1. PbWSe4 in P2/m: rSCAN density of states within about 0.2 eV of the Fermi level 0.328 states/eV per atom